r2SCAN+U run on LiMn5O6 (C2/m) finished: ρ_calc = 5.05 g cm⁻³, E_compound − E_competing phases = 19 meV atom⁻¹, DOS at the Fermi level = 0.21 per eV per atom
r2SCAN+U run on tetragonal TlFeCrF₆ (I4̄m2) finished: ρ_calc = 5.41 g cm⁻³, E_compound − E_competing phases = 42 meV atom⁻¹
r2SCAN+U run on tetragonal Sr₂CoO₄ (I4/mmm) finished: ρ_calc = 5.38 g cm⁻³, E_compound − E_competing phases = 11 meV atom⁻¹, DOS at the Fermi level = 0.09 per eV per atom
r²SCAN run on tetragonal ZrTa₂ReOs₂ (P4/mmm) finished: ρ_calc = 17.09 g cm⁻³, E_compound − E_competing phases = 28 meV atom⁻¹, cohesive energy per atom = 8.05 eV/atom, DOS at the Fermi level = 0.47 per eV per atom
r²SCAN run on tetragonal CeCo₂As₂ (I4/mmm) finished: ρ_calc = 8.17 g cm⁻³, E_compound − E_competing phases = 41 meV atom⁻¹, cohesive energy per atom = 4.58 eV/atom, DOS at the Fermi level = 0.62 per eV per atom
r²SCAN run on cubic NbIrGa (F4̄3m) finished: ρ_calc = 10.87 g cm⁻³, E_compound − E_competing phases = 48 meV atom⁻¹, cohesive energy per atom = 5.98 eV/atom, DOS at the Fermi level = 1.46 per eV per atom
GGA-PBE run on orthorhombic ScFeSi (Pnma) finished: ρ_calc = 4.86 g cm⁻³, E_compound − E_competing phases = 8 meV atom⁻¹, cohesive energy per atom = 5.21 eV/atom, DOS at the Fermi level = 1.17 per eV per atom
r2SCAN+U+rVV10 run on tetragonal Rb₂CoCl₅ (P4/mmm) finished: ρ_calc = 2.96 g cm⁻³, E_compound − E_competing phases = 50 meV atom⁻¹
r²SCAN run on monoclinic RbCrCl₃ (C2/m) finished: ρ_calc = 3.03 g cm⁻³, E_compound − E_competing phases = 10 meV atom⁻¹, cohesive energy per atom = 3.41 eV/atom
r²SCAN run on ThFeNi2Pt2 (Pmma) finished: ρ_calc = 13.78 g cm⁻³, E_compound − E_competing phases = 51 meV atom⁻¹, cohesive energy per atom = 5.89 eV/atom, DOS at the Fermi level = 0.58 per eV per atom
HSE run on triclinic LiPrW₂O₈ (P1̄) finished: ρ_calc = 6.73 g cm⁻³, E_compound − E_competing phases = 1 meV atom⁻¹
r2SCAN+rVV10 run on tetragonal Rb₃HgBr₅ (I4/mcm) finished: ρ_calc = 4.50 g cm⁻³, E_compound − E_competing phases = 16 meV atom⁻¹, cohesive energy per atom = 2.70 eV/atom
r²SCAN run on AuInP2 (C2221) finished: ρ_calc = 5.48 g cm⁻³, E_compound − E_competing phases = 95 meV atom⁻¹, cohesive energy per atom = 3.32 eV/atom
r²SCAN run on trigonal LiMgGaF₆ (P3̄1c) finished: ρ_calc = 3.95 g cm⁻³, cohesive energy per atom = 4.55 eV/atom
r²SCAN run on Rb2Hf(BO3)2 (R-3m) finished: ρ_calc = 5.12 g cm⁻³, E_compound − E_competing phases = -32 meV atom⁻¹, cohesive energy per atom = 6.23 eV/atom
r2SCAN+rVV10 run on trigonal NaScZr₂Se₆ (P3̄1m) finished: ρ_calc = 4.53 g cm⁻³, E_compound − E_competing phases = 21 meV atom⁻¹, cohesive energy per atom = 5.01 eV/atom
r2SCAN+U+rVV10 run on orthorhombic LiTiCl₃ (F222) finished: ρ_calc = 2.52 g cm⁻³, E_compound − E_competing phases = 25 meV atom⁻¹
r2SCAN+rVV10 run on monoclinic KBaNb₂Se₆ (Cm) finished: ρ_calc = 5.22 g cm⁻³, cohesive energy per atom = 4.63 eV/atom, DOS at the Fermi level = 0.106 per eV per atom
r²SCAN run on α-Hg2MoO4 (C2/c) finished: ρ_calc = 8.10 g cm⁻³, E_compound − E_competing phases = -27 meV atom⁻¹, cohesive energy per atom = 3.92 eV/atom
r²SCAN run on monoclinic Li₂ZrBr₄Cl₂ (C2/c) finished: ρ_calc = 3.39 g cm⁻³, E_compound − E_competing phases = 3 meV atom⁻¹, cohesive energy per atom = 3.69 eV/atom
r²SCAN run on orthorhombic VNi₂ (Cmcm) finished: ρ_calc = 8.31 g cm⁻³, E_compound − E_competing phases = -5 meV atom⁻¹, cohesive energy per atom = 4.88 eV/atom, DOS at the Fermi level = 0.72 per eV per atom
GGA-PBE run on orthorhombic K₂TiSe₃ (Cmc2₁) finished: ρ_calc = 3.23 g cm⁻³, cohesive energy per atom = 3.73 eV/atom
r²SCAN run on cubic WC (Fm3̄m) finished: ρ_calc = 15.64 g cm⁻³, cohesive energy per atom = 7.48 eV/atom, DOS at the Fermi level = 0.498 per eV per atom [expt.: WC (P-6m2): density 15.6 g/cm³ (298 K), cohesive energy 8.15 eV per atom]
r²SCAN run on cubic Y₆Ni₈Zn₁₅ (Fm3̄m) finished: ρ_calc = 7.20 g cm⁻³, E_compound − E_competing phases = 47 meV atom⁻¹, cohesive energy per atom = 3.27 eV/atom, DOS at the Fermi level = 0.47 per eV per atom